formula	space group	system	theory	result
ordered Hf2.5Ti0.5Rh2	No. 123	(110) facet, 9.2-Å-thick slab	HSEsol	work function Φ 4.09 eV
RbScTl2I6	R3	Pb substituting for Tl (site 1 of 2), 1 in 6	DFT-PBEsol	maximum site-projected spin moment 0.443 μB
Hf4GeSi	P4/mcc	V substituting for Hf, 1 in 16	DFT-r2SCAN	average DOS within approximately ±0.4 eV of the Fermi level 0.407 states/eV per atom
Ni3Rh	No. 194	(0001) facet, 8.2-Å-thick slab	DFT-r2SCAN	work function Φ 4.99 eV
Na4LiI5	Immm	(100) surface, 6.7 Å film	optB88-vdW	electron affinity 2.25 eV
Bi2Fr9Sb	No. 71	-	DFT-r2SCAN	average volume per atom 54.4 A^3/atom
HoH2O2Cl	No. 11	-	HISS	calculated E_gap 6.87 eV
PtCoSr2O6	No. 87	(100) facet, 10.5-Å-thick slab	DFT-PBEsol	average DOS within approximately ±0.2 eV of the Fermi level 0.516 states/eV per atom; spin polarization P close to the Fermi level -33.71 %; maximum site-projected spin moment 1.894 μB
CoNi3GeSi3	R3	Sn substituting for Ge, 1 in 4	DFT-r2SCAN	average DOS within approximately ±0.4 eV of the Fermi level 0.334 states/eV per atom
TaSr2O4	No. 139	-	DFT-PBEsol	calculated E_gap 0.00 eV
PdPtFe4	No. 216	Au substituting for Fe (Au_Fe), dopant: Au, 25%	DFT-r2SCAN	average DOS within approximately ±0.4 eV of the Fermi level 0.541 states/eV per atom; spin polarization P close to the Fermi level -48.05 %; net spin magnetization integrated over the cell 9.536 μB; maximum site-projected spin moment 3.069 μB
GaIn3NAs3	No. 8	(010) facet, 8.1-Å-thick slab	DFT-PBEsol	ionization energy 5.13 eV
MoAsP	P1	-	PET-OMat-S (machine-learned potential)	transverse sound velocity vt of the polycrystalline aggregate 3.742 km s⁻¹; ΘD (elastic) 490.2 K
ordered Sc0.125In0.375Al0.5N	No. 5	O substituting for N (O_N) (site 1 of 4), 1 out of 16	DFT-HSE06	calculated maximum bandgap in the neighbourhood of the Fermi energy 2.453 eV; calculated energy of the lowest unoccupied state relative to the highest occupied state 0.000 eV
GaZnScCa	-	(110)-oriented slab, ~7 Å thick, outermost Ca replaced by Mg	DFT-HSE06	calculated E_gap 0.00 eV
Sn2Au2CuAg	No. 67	(110) facet, 8.0-Å-thick slab	vdW-DF-C09	work function Φ 4.60 eV